DFT results

Task: estimate the a learned potential, on slabs that it relaxed and DFT didn't result for germanium dioxide (Ibam, #72) (face: (1 1 0)).
Answer: average surface energy of the equilibrium crystal shape from slabs relaxed with a machine-learned potential rather than DFT 1.447 J/m², area fraction of the dominant facet family in the Wulff shape (MLIP-relaxed slabs, no DFT relaxation) 34 %, equilibrium crystal shape (ECS) flatness (slabs relaxed by ML potential, not DFT) 1.25, equilibrium crystal shape (ECS) elongation from MLFF-relaxed slabs without DFT relaxation 1.04, sphericity of the equilibrium crystal shape from slabs relaxed with a machine-learning potential rather than DFT 0.94 and proportion of the equilibrium habit covered by {110} faces, based on MLP-relaxed slabs without DFT re-relaxation 2 %

Q: What does DFT-r2SCAN give for Ca2Pt3Si (R-3m)?
A: The formation energy is -1.06 eV/atom.

Q: What does DFT-r2SCAN give for RbInTe2 (I4/mcm, #140)?
A: The V/N is 37.4 Å3/atom.

Q: What does r2SCANh give for ScNb(PO4)2(SO4) (Cc, #9)?
A: The V/N is 14.5 Å3/atom.

Q: What does r2SCAN, against HSE06's band edges give for substitutional sodium on the magnesium site in magnesium boron nitride (P4/mmm, #123)?
A: The acceptor energy level E_A measured from the top of the valence band is 0.57 eV and the min(E_T − E_V, E_C − E_T) for the deepest defect level is 0.57 eV.

Task: estimate the DFT-r2SCAN result for boron at an interstitial site in Hf2NbC2 (C2/c, #15).
Answer: binding energy (BE) of one additional B atom 1.37 eV, relaxation volume of one B interstitial 2.6 Å³ and change in total cell magnetisation on addition of one boron atom 0.00 μB

Q: What does r2SCAN+rVV10 give for Mg3ZnTe4 (I-42m, #121)?
A: The V/N is 32.0 Å3/atom.

Q: What does r2SCAN+rVV10 give for Ce3In4Ge (I4/mcm)?
A: The mass density is 7.35 g/cm^3, the ΔE vs. competing phases is 4 meV atom⁻¹, the E_coh per atom is 4.10 eV/atom and the total density of states (TDOS) at E_F is 0.92 per eV per atom.